Simulation summary

Q: What does DFT-PBEsol give for Y2GaAlC [P4/mmm, #123]?
A: The DOS near EF (about ±0.2 eV) is 0.250 states/eV per atom, the Hill shear modulus is 70.11 GPa, the Young's modulus (Voigt–Reuss–Hill average) is 170.0 GPa, the second-order elastic constant C11 is 207.3 GPa, the second-order elastic constant C12 is 12.87 GPa and the second-order elastic constant C13 is 63.62 GPa.